A Zn atom (neighbours O at 1.91, 1.94, 1.98 and 2.15 Å; nearest metal Zn at 2.89 Å; 2.56 Å from the defect) at interstitial H (charge +1; as a hydroxyl; nearest metals Ga at 2.3 Å, Zn at 2.6 Å, Zn at 2.6 Å, Ga at 3.1 Å and Zn at 3.1 Å) in amorphous GaZnO_x (Ga/Zn = 2/1) was studied in DFT-r2SCAN (remark: such values missed their lab check; a learned potential made the glass), where its quadrupole coupling C_Q of ⁶⁷Zn equals 29.2 MHz and its field-gradient asymmetry η equals 0.30.